Relaxed structures from a DFT study of Ga on As's site near the interface of HfO2 on GaAs(110)

They can include metastable forms and reference structures, such as a clean host or a free molecule. Learned potentials proposed many of the starting structures, and made any amorphous part.

A periodic cell (As47Ga49H4Hf39O78), relaxed in r2SCAN:
217
Lattice="11.3358 0 0 0 12.0234 0 -0.0142 0.5917 27.5038" pbc="T T T"
Ga 8.227 2.302 0.117
As 1.227 0.117 0.309
As 6.905 4.398 0.292
Ga 2.797 2.066 0.403
As 1.266 4.058 0.379
Ga 8.684 10.404 0.448
Ga 8.494 6.205 0.603
As 7.316 8.356 0.647
Ga 2.639 10.161 0.589
As 1.258 8.095 0.704
Ga 2.584 6.039 0.783
Ga 5.815 0.215 2.194
As 9.786 2.2 2.205
Ga 11.312 0.245 2.402
As 4.259 2.148 2.382
Ga 11.274 4.117 2.438
Ga 5.627 4.2 2.403
As 4.28 10.266 2.383
As 4.276 6.226 2.485
Ga 5.664 8.26 2.498
As 9.917 10.271 2.54
As 9.912 6.169 2.556
Ga 11.217 8.225 2.686
Ga 8.461 2.178 4.308
As 1.382 0.234 4.422
As 7.019 0.193 4.367
Ga 2.866 2.185 4.401
As 1.412 4.178 4.394
As 7.025 4.171 4.423
Ga 2.819 10.263 4.407
Ga 2.805 6.21 4.468
Ga 8.42 6.177 4.499
As 1.418 8.232 4.548
As 7.045 8.216 4.505
Ga 8.438 10.242 4.487
As 9.865 2.199 6.339
Ga 5.615 0.199 6.401
Ga 11.289 0.203 6.444
As 4.201 2.193 6.428
Ga 5.613 4.192 6.448
Ga 11.297 4.198 6.383
As 4.18 10.23 6.447
As 4.206 6.205 6.473
As 9.869 6.201 6.467
Ga 5.598 8.226 6.487
Ga 11.285 8.213 6.517
As 9.874 10.218 6.476
As 7.026 0.195 8.415
Ga 2.755 2.179 8.401
Ga 8.438 2.208 8.351
As 1.364 4.206 8.38
As 1.319 0.194 8.491
As 7.011 4.199 8.457
Ga 2.784 6.206 8.478
Ga 8.421 6.205 8.459
As 1.342 8.193 8.523
As 7.017 8.227 8.486
Ga 2.746 10.222 8.463
Ga 8.44 10.226 8.473
As 9.855 2.236 10.349
Ga 11.26 4.245 10.348
As 4.16 2.164 10.369
Ga 5.596 12.207 10.429
Ga 5.599 4.151 10.494
As 4.211 6.202 10.473
As 9.759 6.183 10.498
Ga 5.582 8.228 10.489
Ga 11.207 8.192 10.506
As 4.144 10.22 10.476
As 9.853 10.218 10.491
Ga 11.251 12.249 10.544
Ga 8.349 2.311 12.261
As 1.435 4.23 12.255
As 7.168 12.186 12.372
Ga 2.898 2.214 12.471
Ga 8.199 6.029 12.463
Ga 2.803 6.277 12.482
As 1.305 8.233 12.497
As 6.955 8.165 12.529
Ga 8.464 10.106 12.508
Ga 2.679 10.305 12.473
As 1.309 0.288 12.605
As 6.697 4.045 12.671
As 9.949 2.308 14.16
Ga 0.018 4.412 14.188
Ga 4.566 2.443 14.267
Ga 5.79 12.308 14.328
As 9.63 6.136 14.444
Ga 11.071 8.152 14.381
As 4.136 10.431 14.402
Ga 5.529 8.431 14.523
Ga 11.079 12.223 14.587
As 3.758 6.706 14.701
As 9.716 10.182 14.696
H 8.95 2.358 15.299
Ga 3.431 4.331 15.323
O 1.428 4.771 15.415
H 6.449 8.745 15.823
O 6.518 11.687 16.124
O 0.382 7.91 16.284
O 0.066 0.672 16.485
O 7.364 3.451 16.617
Hf 8.391 5.083 16.702
Hf 1.671 6.306 16.727
Hf 4.389 11.7 16.789
O 10.053 4.086 16.91
O 2.862 1.038 16.995
O 3.176 4.607 17.296
O 8.403 8.457 17.277
Hf 10.351 9.131 17.335
O 6.557 6.121 17.406
Hf 7.313 10.332 17.384
Hf 10.632 2.35 17.561
O 2.778 10.598 17.601
O 5.105 1.228 17.85
O 3.214 7.227 17.776
O 9.222 10.845 17.803
O 5.287 10.13 17.853
Hf 1.327 12.099 17.996
O 8.815 1.624 18.145
Hf 6.805 2.249 18.064
Hf 4.741 5.707 18.148
O 1.234 2.482 18.168
O 5.24 3.7 18.218
Hf 3.438 2.649 18.316
O 0.729 5.647 18.258
O 8.873 5.928 18.495
O 0.268 10.26 18.515
Hf 3.653 9.074 18.582
Hf 7.445 7.409 18.803
O 10.538 7.936 19.017
O 11.043 0.887 19.192
O 5.3 7.618 19.203
O 7.148 11.825 19.164
O 7.382 9.334 19.43
Hf 9.24 12.02 19.484
Hf 10.677 5.897 19.578
O 10.555 3.545 19.686
O 2.22 0.777 19.795
O 7.219 3.15 19.852
O 2.475 3.756 19.95
O 2.136 9 19.942
O 4.474 2.104 20.214
O 4.901 5.26 20.166
O 4.171 10.351 20.248
Hf 0.883 2.467 20.337
Hf 0.124 9.154 20.351
Hf 6.232 10.551 20.556
O 7.356 6.912 20.783
O 10.082 10.624 20.897
O 8.92 1.314 21.035
Hf 8.897 3.454 20.969
O 0.711 6.412 21.039
Hf 5.568 3.49 21.079
O 9.439 5.379 21.148
Hf 3.532 0.589 21.295
Hf 5.355 6.918 21.26
Hf 2.402 5.177 21.485
O 3.371 7.119 21.486
O 5.469 12.133 21.61
O 10.069 8.08 21.658
Hf 3.118 9.184 21.804
O 5.356 8.911 21.872
O 0.268 1.329 22.003
O 1.026 3.744 22.031
O 7.322 4.378 22.169
O 1.122 8.977 22.248
O 7.561 10.845 22.2
O 4.111 4.235 22.361
Hf 8.248 6.317 22.578
O 3.106 11.073 22.627
O 2.93 1.858 22.651
Hf 9.255 9.639 22.681
Hf 9.795 0.944 22.849
O 6.017 2.334 22.776
O 9.448 3.053 22.88
Hf 0.26 7.251 23.034
O 5.96 6.538 23.163
O 1.878 5.927 23.337
O 7.803 8.326 23.317
Hf 6.355 12.284 23.388
O 10.046 6.07 23.585
Hf 1.036 2.483 23.685
O 10.122 11.176 23.732
Hf 5.873 8.678 23.918
O 8.018 1.143 24.015
Hf 7.684 3.203 24.023
O 3.591 8.843 23.963
Hf 4.293 3.038 24.055
O 10.283 8.625 24.144
O 5.65 10.625 24.319
O 4.697 0.959 24.513
O 7.894 5.36 24.5
O 10.826 1.48 24.575
Hf 3.501 11.407 24.604
O 1.811 12.444 24.727
O 0.246 4.263 24.811
O 2.467 3.249 24.85
O 4.086 5.054 24.862
O 6.02 3.554 25.051
O 0.908 7.289 25.137
Hf 2.088 5.298 25.246
Hf 5.906 5.701 25.216
O 0.979 9.892 25.325
Hf 9.892 5.112 25.375
Hf 0.036 11.704 25.399
O 5.758 7.64 25.559
Hf 2.563 8.566 25.672
O 8.895 3.399 25.805
Hf 10.729 8.61 26.044
O 3.447 10.324 26.341
O 3.122 6.808 26.426
O 9.748 6.821 26.549
O 10.008 10.468 26.558
H 3.863 2.602 26.767
H 6.383 8.929 26.97
As 7.027 0.746 27.493

A periodic cell (As47Ga49H4Hf39O78), relaxed in r2SCAN:
217
Lattice="11.3358 0 0 0 12.0234 0 -0.0142 0.5917 27.5038" pbc="T T T"
As 7.047 0.136 0.024
Ga 8.204 2.296 0.103
As 1.258 0.134 0.303
As 6.894 4.401 0.279
Ga 2.85 2.071 0.448
As 1.343 4.063 0.457
Ga 8.694 10.402 0.5
Ga 8.508 6.181 0.64
Ga 2.669 10.181 0.58
As 1.296 8.113 0.729
As 7.342 8.337 0.659
Ga 2.633 6.06 0.817
Ga 5.861 0.21 2.242
As 9.822 2.2 2.208
Ga 0.03 0.253 2.412
As 4.313 2.14 2.434
Ga 5.673 4.198 2.429
As 4.323 10.264 2.384
Ga 11.324 4.104 2.482
As 4.33 6.231 2.525
Ga 5.714 8.262 2.53
As 9.964 6.16 2.572
As 9.969 10.273 2.573
Ga 11.268 8.224 2.719
Ga 8.534 2.179 4.331
As 1.448 0.231 4.442
As 7.097 0.192 4.402
As 1.482 4.171 4.438
As 7.094 4.17 4.443
Ga 2.89 10.261 4.424
Ga 2.939 2.178 4.468
Ga 2.875 6.205 4.523
Ga 8.491 6.176 4.521
As 7.12 8.217 4.529
Ga 8.516 10.243 4.536
As 1.485 8.229 4.579
Ga 5.721 0.195 6.448
As 9.949 2.199 6.369
Ga 0.051 4.194 6.434
Ga 0.045 0.207 6.479
As 4.297 2.185 6.501
Ga 5.708 4.186 6.484
As 4.297 6.199 6.532
As 9.958 6.198 6.48
Ga 5.695 8.219 6.525
As 4.283 10.228 6.453
As 9.965 10.219 6.521
Ga 0.039 8.211 6.563
Ga 8.55 2.196 8.398
As 1.477 4.204 8.428
As 1.44 0.198 8.514
Ga 2.875 2.188 8.502
As 7.121 4.192 8.492
Ga 8.539 6.203 8.479
As 7.121 8.216 8.529
Ga 2.864 10.231 8.464
Ga 8.566 10.204 8.54
As 7.139 12.204 8.47
Ga 2.892 6.207 8.561
As 1.473 8.207 8.55
As 10.007 2.201 10.379
Ga 0.099 4.214 10.431
As 4.251 2.176 10.524
Ga 5.673 4.176 10.502
As 9.975 6.199 10.456
Ga 5.683 8.246 10.535
As 4.241 10.224 10.48
Ga 5.676 12.215 10.46
As 4.31 6.213 10.592
Ga 0.098 8.16 10.587
As 10.013 10.184 10.55
Ga 0.059 12.212 10.574
Ga 8.51 2.252 12.288
Ga 8.434 6.249 12.346
As 1.577 4.177 12.39
As 7.146 12.237 12.446
As 7.113 4.215 12.482
Ga 2.818 10.223 12.499
Ga 8.576 10.206 12.53
As 1.542 8.115 12.619
As 7.081 8.272 12.553
As 1.428 12.233 12.646
Ga 2.975 2.151 12.681
Ga 3.062 6.127 12.756
As 10.044 2.317 14.195
Ga 0 4.484 14.179
Ga 4.678 1.917 14.44
As 9.712 6.261 14.369
Ga 11.215 8.206 14.411
As 4.179 10.182 14.459
Ga 5.682 8.309 14.627
Ga 6.185 11.768 14.647
Ga 11.175 12.232 14.599
Ga 5.876 4.032 14.652
As 9.846 10.202 14.685
As 4.544 6.123 14.875
H 9.022 2.313 15.316
O 1.165 5.026 15.467
O 6.774 9.024 16.134
O 7.299 3.861 16.219
H 7.614 8.516 16.206
O 0.417 8.033 16.34
O 0.108 0.768 16.498
Hf 4.22 11.844 16.58
Hf 8.495 5.47 16.697
Hf 1.566 6.264 16.841
O 9.902 4.151 16.919
O 8.756 7.802 17.163
O 3.048 1.258 17.3
Hf 10.284 9.09 17.332
O 5.937 0.76 17.393
O 6.559 6.201 17.352
Hf 6.998 10.854 17.414
O 3.196 7.453 17.536
O 2.567 10.736 17.475
Hf 10.516 2.43 17.552
Hf 6.779 2.54 17.701
O 2.903 4.875 17.67
O 5.059 10.332 17.679
O 8.994 10.716 17.741
O 5.06 3.628 17.775
Hf 4.636 5.89 17.899
O 8.69 1.631 17.953
Hf 1.255 12.211 18.069
O 1.126 2.536 18.222
O 0.447 5.713 18.286
Hf 3.177 3.016 18.401
Hf 3.51 9.221 18.454
O 0.061 10.454 18.637
O 8.721 5.829 18.715
Hf 7.334 7.434 18.777
O 10.497 8.023 19.119
O 7.141 9.371 19.126
O 10.904 1.003 19.181
O 5.156 7.588 19.157
O 7.184 11.775 19.398
Hf 9.232 11.947 19.438
O 7.092 3.174 19.657
O 10.429 3.571 19.699
Hf 10.523 6.006 19.698
O 1.983 0.733 19.947
O 4.962 5.164 19.925
O 2.037 9.061 19.881
O 4.348 2.126 20.016
O 2.264 3.784 20.093
O 4.146 10.318 20.18
Hf 0.703 2.47 20.428
Hf 0.046 9.273 20.397
Hf 6.196 10.464 20.607
O 7.247 7.02 20.787
Hf 8.741 3.457 20.878
O 8.87 1.33 20.959
Hf 5.502 3.451 20.972
O 9.929 10.686 20.977
O 0.607 6.422 21.143
Hf 5.225 6.761 21.18
Hf 3.462 0.628 21.254
O 9.347 5.357 21.25
O 3.269 7.077 21.42
O 5.401 12.111 21.542
Hf 2.218 5.197 21.588
O 9.997 8.129 21.703
Hf 3.074 9.172 21.727
O 5.263 8.822 21.825
O 0.171 1.308 22.068
O 0.855 3.738 22.142
O 7.168 4.382 22.071
O 4.09 4.325 22.249
O 1.075 8.998 22.241
O 7.441 10.776 22.274
O 2.875 1.919 22.587
Hf 8.133 6.324 22.572
O 3.042 11.079 22.552
O 5.904 2.32 22.709
Hf 9.67 0.947 22.816
O 9.292 3.037 22.814
Hf 9.161 9.636 22.764
O 5.865 6.532 23.138
Hf 0.179 7.306 23.093
O 1.775 5.951 23.416
O 7.729 8.304 23.37
Hf 6.228 12.278 23.354
O 9.953 6.125 23.623
Hf 0.931 2.454 23.753
O 10.023 11.196 23.765
Hf 5.77 8.661 23.866
O 3.491 8.834 23.916
O 7.891 1.132 23.988
Hf 4.204 3.076 23.965
Hf 7.581 3.192 23.985
O 10.224 8.658 24.215
O 5.501 10.619 24.265
O 4.576 0.968 24.462
O 7.787 5.341 24.452
Hf 3.392 11.401 24.549
O 10.689 1.49 24.595
O 1.704 12.479 24.654
O 3.992 5.07 24.798
O 2.405 3.247 24.851
O 0.158 4.272 24.906
O 5.909 3.556 25
Hf 5.808 5.712 25.176
O 0.86 7.324 25.191
Hf 2.017 5.285 25.312
O 0.951 9.92 25.336
Hf 9.779 5.125 25.364
Hf 11.288 11.711 25.392
O 5.655 7.65 25.53
Hf 2.542 8.567 25.669
O 8.786 3.389 25.757
Hf 10.718 8.614 26.108
O 3.418 10.339 26.306
O 3.1 6.803 26.431
O 9.729 6.808 26.57
O 10.003 10.484 26.603
H 3.89 2.645 26.794
H 6.419 8.891 26.971

A periodic cell (As47Ga49H4Hf39O78, charge -1, net moment 1 μB), relaxed in r2SCAN:
217
Lattice="11.3358 0 0 0 12.0234 0 -0.0142 0.5917 27.5038" pbc="T T T"
As 7.05 0.101 0.016
Ga 8.162 2.29 0.068
As 6.857 4.396 0.25
As 1.29 0.104 0.357
Ga 2.865 2.04 0.437
As 1.367 4.027 0.416
Ga 8.714 10.375 0.487
Ga 8.509 6.151 0.61
As 7.355 8.313 0.642
Ga 2.7 10.15 0.589
As 1.339 8.066 0.734
Ga 2.667 6.009 0.781
Ga 5.878 0.173 2.228
As 9.819 2.165 2.187
Ga 0.032 0.221 2.43
As 4.333 2.108 2.414
Ga 11.333 4.064 2.429
Ga 5.689 4.169 2.411
As 4.34 10.229 2.402
As 9.97 6.12 2.543
As 4.342 6.196 2.506
Ga 5.726 8.225 2.499
As 9.983 10.232 2.564
Ga 11.282 8.18 2.698
Ga 8.547 2.133 4.314
As 7.109 0.146 4.385
Ga 2.945 2.139 4.428
As 1.481 4.127 4.393
As 7.109 4.126 4.428
Ga 2.89 10.217 4.431
As 1.454 0.191 4.454
Ga 8.504 6.132 4.495
Ga 2.874 6.16 4.483
As 7.13 8.172 4.492
Ga 8.526 10.197 4.515
As 1.486 8.184 4.57
Ga 5.723 0.137 6.416
As 9.951 2.141 6.362
Ga 0.05 4.137 6.384
Ga 0.052 0.154 6.486
As 4.307 2.133 6.452
Ga 5.72 4.134 6.461
As 4.299 6.144 6.482
As 9.964 6.148 6.457
Ga 0.04 8.165 6.55
Ga 5.686 8.173 6.462
As 4.273 10.179 6.47
As 9.968 10.171 6.505
Ga 2.876 2.123 8.431
Ga 8.551 2.111 8.393
As 1.47 4.131 8.368
Ga 8.529 6.158 8.445
As 7.116 8.166 8.442
As 7.116 12.145 8.443
As 7.135 4.128 8.477
Ga 2.876 6.141 8.487
As 1.472 8.152 8.537
Ga 2.87 10.172 8.514
Ga 8.556 10.159 8.51
As 1.44 12.16 8.531
Ga 0.017 4.136 10.315
As 4.249 2.11 10.438
As 9.987 2.099 10.395
As 9.989 6.153 10.402
Ga 5.675 8.177 10.419
Ga 5.663 4.12 10.47
As 4.289 6.148 10.492
As 9.988 10.128 10.533
Ga 5.692 12.135 10.462
Ga 0.096 8.139 10.573
As 4.245 10.154 10.553
Ga 0.096 12.11 10.625
Ga 8.478 2.172 12.312
As 1.427 4.143 12.268
Ga 8.505 6.175 12.317
Ga 2.787 2.129 12.434
As 7.122 8.146 12.354
As 7.104 4.182 12.468
Ga 2.905 6.077 12.536
Ga 8.542 10.151 12.508
As 7.107 12.168 12.477
As 1.512 8.104 12.615
As 1.496 12.076 12.727
Ga 3.041 10.073 12.766
Ga 4.406 2.22 14.182
As 10.056 2.277 14.203
Ga 11.3 4.455 14.152
As 9.673 6.192 14.43
Ga 5.838 7.735 14.378
Ga 5.714 4.159 14.541
Ga 11.217 8.114 14.454
As 4.181 6.016 14.637
Ga 11.167 12.178 14.644
As 4.53 9.741 14.73
As 9.831 10.138 14.676
Ga 6.321 11.465 14.721
O 4.452 0.579 14.928
H 9.033 2.286 15.319
H 7.063 7.24 15.335
O 1.12 5.014 15.44
O 6.522 4.572 16.399
O 0.469 7.959 16.355
O 0.056 0.676 16.518
Hf 8.156 5.876 16.748
Hf 4.332 11.826 16.725
Hf 1.647 6.188 16.822
O 8.903 3.88 17.151
O 8.658 8.02 17.175
O 5.892 1.228 17.27
Hf 10.296 9.145 17.302
O 3.003 1.163 17.431
O 2.989 4.657 17.436
Hf 7.267 11.706 17.354
O 2.684 10.67 17.523
O 8.499 1.388 17.607
Hf 6.988 2.888 17.633
Hf 10.317 2.353 17.663
Hf 4.807 5.6 17.713
O 6.454 6.765 17.666
O 3.412 7.251 17.738
O 9.005 10.701 17.885
O 0.403 5.542 18.147
O 5.433 10.579 18.078
Hf 1.209 12.129 18.084
O 0.984 2.427 18.221
O 5.099 3.597 18.294
Hf 3.073 2.915 18.434
Hf 3.601 9.157 18.503
O 0.178 10.296 18.614
O 8.691 6.025 18.689
Hf 7.572 7.838 19.003
O 10.69 0.851 19.112
O 10.448 7.942 19.053
O 7.176 11.952 19.44
O 5.43 8.384 19.462
O 7.243 3.187 19.631
O 10.346 3.473 19.615
Hf 10.513 5.924 19.604
O 4.995 5.492 19.827
O 2.114 8.827 19.843
Hf 9.156 11.653 19.778
O 1.872 0.72 19.989
O 2.154 3.794 20.014
O 4.265 2.079 20.095
O 7.819 9.564 20.064
O 3.822 10.505 20.207
Hf 5.974 10.465 20.179
Hf 0.147 9.049 20.358
Hf 0.632 2.389 20.475
Hf 5.471 3.564 20.693
O 7.306 6.965 20.797
O 8.947 1.321 21.021
Hf 8.762 3.425 20.989
O 0.634 6.498 20.983
O 10.258 10.561 21.077
Hf 3.456 0.537 21.231
O 9.418 5.323 21.215
Hf 5.278 7.01 21.159
Hf 2.216 5.229 21.505
O 3.314 7.103 21.499
O 5.428 11.938 21.512
O 9.987 8.025 21.727
Hf 3.061 9.209 21.785
O 5.226 9.021 21.882
O 4.069 4.302 22.045
O 7.182 4.429 22.039
O 0.068 1.319 22.137
O 0.838 3.733 22.088
O 1.095 8.948 22.251
O 2.805 1.876 22.545
O 5.923 2.349 22.525
Hf 8.182 6.368 22.544
O 7.975 11.3 22.504
O 3.018 11.09 22.658
Hf 9.261 9.68 22.756
O 9.29 3.046 22.911
Hf 9.536 0.885 22.981
O 5.889 6.636 23.092
Hf 0.163 7.277 23.079
O 1.696 5.895 23.327
O 7.731 8.435 23.298
Hf 6.305 12.345 23.265
O 9.966 6.072 23.613
Hf 0.896 2.445 23.743
Hf 4.182 3.095 23.765
O 10.227 11.163 23.828
O 3.532 8.841 23.939
Hf 5.799 8.753 23.872
Hf 7.515 3.287 23.952
O 7.823 1.291 24.161
O 10.25 8.62 24.217
O 5.592 10.709 24.245
O 4.617 1.054 24.382
O 7.757 5.412 24.445
O 3.955 5.159 24.568
Hf 3.473 11.484 24.585
O 10.695 1.477 24.69
O 1.756 12.506 24.729
O 2.439 3.27 24.767
O 5.817 3.617 24.913
O 0.164 4.252 24.908
Hf 5.745 5.773 25.089
Hf 2.03 5.286 25.239
O 0.918 7.299 25.163
Hf 9.784 5.11 25.36
O 0.997 9.882 25.384
Hf 0.026 11.716 25.439
O 5.655 7.699 25.52
Hf 2.598 8.569 25.674
O 8.743 3.443 25.777
Hf 10.768 8.603 26.104
O 3.47 10.35 26.32
O 3.151 6.759 26.406
O 9.76 6.79 26.568
O 10.038 10.448 26.629
H 3.879 2.595 26.771
H 6.439 8.86 26.949

A periodic cell (As47Ga49H4Hf39O78, charge -2), relaxed in r2SCAN:
217
Lattice="11.3358 0 0 0 12.0234 0 -0.0142 0.5917 27.5038" pbc="T T T"
As 7.029 0.111 0.018
Ga 8.169 2.287 0.058
As 6.849 4.382 0.24
As 1.266 0.105 0.345
Ga 2.819 2.057 0.446
As 1.305 4.038 0.404
Ga 8.699 10.37 0.454
Ga 8.488 6.152 0.583
As 7.325 8.317 0.635
Ga 2.682 10.147 0.572
As 1.316 8.067 0.728
Ga 2.635 6.004 0.772
Ga 5.838 0.2 2.231
As 9.781 2.185 2.184
Ga 11.326 0.237 2.411
As 4.283 2.136 2.428
Ga 11.287 4.092 2.434
Ga 5.651 4.19 2.393
As 4.301 10.252 2.398
As 9.919 6.147 2.542
As 4.3 6.214 2.502
Ga 5.689 8.247 2.497
As 9.935 10.254 2.554
Ga 11.241 8.204 2.682
Ga 8.49 2.175 4.304
As 1.394 0.231 4.44
As 7.045 0.192 4.403
Ga 2.884 2.181 4.445
As 1.422 4.172 4.405
As 7.048 4.167 4.42
Ga 2.835 10.259 4.421
Ga 2.816 6.206 4.476
Ga 8.447 6.174 4.498
As 7.071 8.213 4.503
Ga 8.467 10.241 4.511
As 1.425 8.229 4.562
As 9.882 2.205 6.347
Ga 5.643 0.203 6.445
Ga 5.628 4.195 6.441
Ga 11.319 4.203 6.4
Ga 11.316 0.215 6.468
As 4.216 2.195 6.489
As 4.219 6.211 6.481
As 9.891 6.211 6.472
Ga 5.616 8.232 6.476
Ga 11.305 8.232 6.541
As 4.2 10.238 6.467
As 9.887 10.235 6.513
Ga 8.453 2.207 8.362
As 1.389 4.232 8.398
As 7.027 4.206 8.446
As 1.348 0.216 8.512
As 7.027 0.207 8.48
Ga 2.785 2.209 8.496
Ga 2.8 6.238 8.499
Ga 8.432 6.222 8.458
As 1.372 8.239 8.537
As 7.023 8.238 8.47
Ga 8.453 10.233 8.524
Ga 2.787 10.258 8.507
As 9.912 2.238 10.322
Ga 11.291 4.26 10.37
Ga 5.597 0.238 10.523
As 4.152 2.218 10.521
Ga 5.589 4.217 10.464
As 9.815 6.228 10.46
As 4.212 6.251 10.5
Ga 11.253 8.204 10.533
Ga 5.591 8.293 10.471
As 4.147 10.268 10.545
As 9.831 10.221 10.561
Ga 11.26 12.212 10.552
Ga 8.45 2.288 12.246
As 1.399 4.22 12.322
Ga 8.29 6.311 12.403
As 7.046 0.313 12.537
As 6.985 4.252 12.47
As 1.349 8.17 12.514
As 6.906 8.319 12.502
Ga 2.74 2.167 12.598
Ga 2.83 6.202 12.56
Ga 2.742 10.221 12.634
Ga 8.403 10.252 12.601
As 1.289 12.209 12.602
As 9.99 2.329 14.2
Ga 11.207 4.489 14.164
Ga 5.25 4.14 14.29
Ga 4.307 1.846 14.439
As 9.585 6.252 14.444
Ga 11.178 8.148 14.44
Ga 5.461 8.364 14.533
Ga 11.106 12.217 14.607
As 4.121 6.277 14.655
As 9.778 10.185 14.714
As 3.622 9.907 14.804
Ga 6.664 1.103 14.927
H 8.791 2.262 15.161
O 0.999 4.941 15.515
H 6.521 8.358 15.675
O 6.327 11.327 15.723
O 0.492 7.915 16.311
O 0.09 0.655 16.495
O 6.553 4.542 16.486
Hf 4.435 11.729 16.642
Hf 1.765 6.156 16.745
Hf 8.232 5.723 16.814
O 8.992 3.792 17.136
O 3.075 1.134 17.25
O 8.756 7.92 17.175
O 3.1 4.584 17.345
Hf 10.372 9.067 17.295
Hf 7.369 11.632 17.38
O 5.883 1.105 17.496
Hf 7.011 2.771 17.54
Hf 10.394 2.274 17.629
O 2.823 10.678 17.628
O 8.6 1.29 17.709
Hf 4.925 5.523 17.688
O 6.566 6.721 17.669
O 3.525 7.194 17.751
O 9.069 10.618 17.923
Hf 1.306 12.086 18.038
O 5.479 10.485 18.085
O 1.07 2.377 18.188
O 0.622 5.605 18.217
O 5.161 3.526 18.317
Hf 3.15 2.847 18.362
Hf 3.694 9.082 18.522
O 0.27 10.244 18.581
O 8.8 5.934 18.721
Hf 7.686 7.773 19.005
O 10.805 0.806 19.114
O 10.501 7.901 19.068
O 5.504 8.32 19.485
O 7.247 11.843 19.45
O 7.322 3.141 19.593
O 10.45 3.448 19.595
Hf 10.637 5.867 19.607
O 5.085 5.438 19.806
Hf 9.249 11.638 19.775
O 1.979 0.677 19.928
O 2.188 8.77 19.852
O 2.256 3.749 19.971
O 4.331 2.008 20.078
O 7.883 9.475 20.108
O 3.897 10.435 20.245
Hf 6.046 10.387 20.199
Hf 0.226 9.015 20.344
Hf 0.73 2.347 20.434
Hf 5.546 3.501 20.619
O 7.383 6.892 20.792
Hf 8.834 3.396 20.944
O 9.014 1.29 20.994
O 0.711 6.462 21.008
O 10.338 10.528 21.06
Hf 3.537 0.473 21.207
O 9.518 5.277 21.227
Hf 5.357 6.944 21.152
Hf 2.304 5.176 21.482
O 3.392 7.047 21.494
O 5.501 11.883 21.519
O 10.055 7.984 21.717
Hf 3.13 9.153 21.793
O 5.293 8.957 21.9
O 4.154 4.255 22.023
O 7.259 4.383 22.017
O 0.141 1.281 22.1
O 0.932 3.69 22.058
O 1.159 8.913 22.25
O 2.878 1.818 22.525
O 6.007 2.296 22.521
Hf 8.263 6.313 22.534
O 8.041 11.27 22.485
Hf 9.316 9.638 22.727
O 3.081 11.042 22.661
O 9.353 3 22.881
Hf 9.602 0.853 22.953
O 5.966 6.583 23.092
Hf 0.229 7.234 23.064
O 1.775 5.857 23.316
O 7.793 8.395 23.291
Hf 6.374 12.302 23.267
O 10.037 6.038 23.626
Hf 0.972 2.398 23.71
Hf 4.255 3.052 23.735
O 10.285 11.127 23.803
Hf 7.578 3.243 23.911
Hf 5.868 8.703 23.876
O 3.586 8.797 23.955
O 7.899 1.249 24.155
O 10.298 8.591 24.195
O 5.657 10.662 24.254
O 4.68 1.014 24.379
O 7.835 5.353 24.433
O 4.018 5.122 24.574
Hf 3.533 11.448 24.578
O 10.759 1.446 24.655
O 2.508 3.229 24.737
O 1.808 12.461 24.726
O 5.884 3.571 24.891
O 0.231 4.203 24.882
Hf 5.817 5.721 25.071
Hf 2.086 5.244 25.216
O 0.949 7.261 25.155
Hf 9.855 5.067 25.368
O 1.019 9.847 25.381
Hf 0.063 11.685 25.419
O 5.719 7.64 25.52
Hf 2.618 8.538 25.668
O 8.805 3.411 25.791
Hf 10.778 8.577 26.084
O 3.483 10.325 26.325
O 3.165 6.735 26.414
O 9.762 6.773 26.56
O 10.036 10.424 26.606
H 3.852 2.632 26.797
H 6.396 8.878 26.953
